DFT results

compound	system	method	remark	slab kinetic energy at 1.3 fs [eV]	slab kinetic energy at 16.5 fs [eV]	slab kinetic energy at 30.6 fs [eV]	slab kinetic energy at 44.8 fs [eV]	slab kinetic energy at 59 fs [eV]	slab kinetic energy at 73.8 fs [eV]
bare Pt(111)	one impact of a neutral 14.3 eV Xe atom, incident at 45° from the normal, on a line that passes 1.84 Å from Pt at the top and 1.91 Å from Pt at the top, slab at 0 K, depths below the host's highest atom, negative above it	r²SCAN molecular dynamics	one trajectory, not a mean	0.00	0.00	0.00	0.00	0.01	0.11